First-principles data

Within BLYP, a (10$\bar{1}$0)-oriented film of AlAu$_5$ (about 13 Å thick ({11-20} on the underlying hexagonal axes), with Hg for the outermost Au) is found to have an average DOS within approximately ±0.2 eV of the Fermi level of 0.328 states/eV per atom. YLa$_{17}$Mg$_9$ in I4mm was studied in r²SCAN, where its average DOS within approximately ±0.4 eV of the Fermi level equals 1.159 states/eV per atom.